Mn2GaSi (No. 107) | r2SCAN | shear modulus 89 GPa | Young's modulus 214 GPa
Mn2Pd3 (No. 139) | r2SCAN | shear modulus 63 GPa | Young's modulus 166 GPa
Ga2Si2O7 (No. 2) | r2SCAN | shear modulus 72 GPa | Young's modulus 185 GPa
beta-tin(II) tetraborate | r2SCAN | shear modulus 126 GPa | Young's modulus 293 GPa